Calculated properties

Q: What does rev-vdW-DF2 give for Si-terminated PtSi(011) slab (axes b < a < c) carrying adsorbed Si2H6?
A: The zero-point energy change on adsorption is 0.01 eV, the net Bader charge on the adsorbate is -0.03 e, the work function change on adsorption (one adsorbate per 1.58 nm²) is -0.04 eV and the highest harmonic wavenumber of the adsorbate is 2153 cm-1.

Q: What does RPBE//rev-vdW-DF2 give for *Al(C2H5)3Cl → *Al(C2H5)3 + *Cl on the Al/Ni-terminated NiAl(110) facet (remark: only an estimate, as no saddle converged)?
A: The activation barrier from the adsorbed reactant is 0.43 eV.

Task: estimate the r2SCAN-D4//ωB97X-D3(BJ) result for the gas-phase ion-pair formation e⁻ + Ga(vinyl) → Ga⁺ + C2H3⁻ + e⁻ (remark: not checked against measurements).
Answer: thermochemical threshold energy at 0 K 8.55 eV

Task: estimate the HSE06 on r2SCAN geometries result for an O atom (bonded to 1 In, 2 Ga and 1 Zn at 1.84 to 2.36 Å) in amorphous In-Ga-Zn oxide (In:Ga:Zn = 4:2:3) (defect-free, quenched sample 1) (remark: such values missed their lab check; a learned potential made the glass; the sign means little, as η is near 1).
Answer: quadrupole coupling C_Q of ¹⁷O 3.58 MHz

Q: What does rev-vdW-DF2 give for adsorbed CH3N(CH3)CH2CH2NCH3 on Si-terminated CoSi2(111)?
A: The shortest bond from adsorbate N to surface Si is 1.83 Å, the shortest bond from adsorbate N to surface Co is 2.15 Å, the longest C-N bond length within the adsorbate is 1.49 Å and the C-C bond length within the adsorbate is 1.53 Å.

Task: estimate the DLPNO-CCSD(T)/CBS//B3LYP-D4 plus ωB97M-V/SMD solvation result for the aqueous cleavage of the B-N bond of B(NH2)(OH)-NHB(NH2)2 (a cluster model of boron nitride) by OH⁻ (with 3 extra explicit water molecules and 1 M etchant, via an associative route) (remark: this method missed its lab check; the change with temperature is unreliable).
Answer: log10 of the Eyring rate per bond in s⁻¹ (80 °C, 1 mol/L of etchant) -1.8

Task: estimate the transition-state theory on r2SCAN+rVV10 result for the reaction N-H* + Ru(tmm)(CO)3 → N-Ru(CO)3(tmm·H)* (Ru(tmm)(CO)3 = tricarbonyl(trimethylenemethane)ruthenium) at a full inhibitor layer of 2,2,6,6-tetramethyl-3,5-heptanedione (enol) (bound by Hthd + NH2* → C11H19O2* + NH3; 1.7 per nm²) on amorphous Si3N4 film surface with NH2 and NH site densities of 4.3 and 4.3 nm⁻², respectively (lateral cell area 1.16 nm², under 10 Pa of gas) (remark: not checked against measurements; from a constrained structure, not a true saddle; its edge-sharing tetrahedra may be unusually reactive; one patch of a glass that a learned potential made; the slab has a lower form; with estimated vibrations).
Answer: log10 of the prefactor of the reaction from the adsorbed state in s⁻¹ (250 °C) 13.2 and log10 of the rate constant of the reaction from the adsorbed state in s⁻¹ (250 °C) -28.4

Q: What does ωB97M-V//ωB97X-D3(BJ) give for the process e⁻ + SnF(OH)3 → SnF(OH)2 + OH⁻ (dissociative attachment, gas phase) (remark: not checked against measurements)?
A: The thermochemical threshold energy at 0 K is 1.98 eV.

Q: What does HSE06 ΔSCF on r2SCAN geometries give for an oxygen-site vacancy neighboring a nitrogen-on-oxygen substitution in alpha-Al2O3 [R-3c] (charge -1, atom: N with 4 Al at 1.82 to 1.88 Å, part of the defect) (remark: such values missed their lab check)?
A: The core-level N 1s binding-energy shift (relative to N on O's site at charge -1) is 0.18 eV.

Q: What does DFT (r2SCAN) give for an In atom (bonded to 5 O; 2.61 Å from the defect) at interstitial H (charge -1; as a hydroxyl; nearest metals Zn at 2.5 Å, Zn at 2.6 Å, In at 2.6 Å, In at 2.8 Å and Ga at 2.8 Å) in a-In–Ga–Zn–O with cation ratio In:Ga:Zn = 2:1:1 (remark: such values missed their lab check, which had only other elements; a learned potential made the glass; metals trap two of the electrons, and in HSE06 such forms are almost never as stable as charge +1; includes a lasting rearrangement of the glass)?
A: The quadrupole coupling C_Q of ¹¹⁵In is -147 MHz and the field-gradient asymmetry η is 0.05.

Task: estimate the DFT (r2SCAN) result for the superlattice intrinsic stacking fault on (111) in Ni3Si [Pm-3m] (with a shift of 1/3[-1-12]) (remark: rough).
Answer: expansion normal to the fault -0.01 Å

Task: estimate the DFT (r2SCAN) result for an interstitial oxygen atom in diamond cubic Si [Fd-3m] (charge 0, C2 symmetry, atom: the defect's O, with 2 Si as neighbours).
Answer: single-atom (Einstein) wavenumber (stiffest axis, with all other atoms held) 1046 cm-1, single-atom (Einstein) wavenumber (middle axis, with all other atoms held) 142 cm-1 and single-atom (Einstein) wavenumber (softest axis, with all other atoms held) 120 cm-1

Q: What does BEEF-vdW on rescaled rev-vdW-DF2 geometries give for one Br atom filling a single Ta vacancy 4.2 Å beneath the Si-terminated (10-12) facet of TaSi2 (Br does not stay on-site when relaxed) (remark: the same calculation in rev-vdW-DF2 missed its lab check on pure metals; a host atom moved far off its site)?
A: The substitution energy (Br taken from gaseous HBr minus ½ H2, Ta returned to solid Ta) is 6.25 eV.

Q: What does transition-state theory on CCSD(T)//PBE0-D3(BJ) give for the gas-phase reaction GaMe2(tBu) → GaHMe2 + Me2C=CH2 (remark: not checked against measurements)?
A: The log10 of the high-pressure rate constant in s⁻¹ (200 °C) is -4.8, the log10 of the high-pressure rate constant in s⁻¹ (300 °C) is -1.8 and the log10 of the high-pressure rate constant in s⁻¹ (400 °C) is 0.3.

Task: estimate the r2SCAN+rVV10//rev-vdW-DF2 result for Rh(111) with adsorbed RhCl3 (remark: the same calculation in rev-vdW-DF2 missed its lab check on binding energies; some starts fell apart, so it may be short-lived; the slab's lower magnetic state isn't used).
Answer: harmonic free energy of adsorption at 10 Pa (200 °C) -3.94 eV, harmonic free energy of adsorption at 10 Pa (300 °C) -3.66 eV and harmonic free energy of adsorption at 10 Pa (400 °C) -3.39 eV

Task: estimate the PBE0-D3(BJ)//ωB97X-D3(BJ) result for the gas-phase dissociative ionization e⁻ + SiCl3(dmp) → SiCl2(dmp)⁺ + Cl + 2 e⁻ (dmp: 3-dimethylaminopropyl) (remark: not checked against measurements).
Answer: thermochemical threshold energy at 0 K 9.02 eV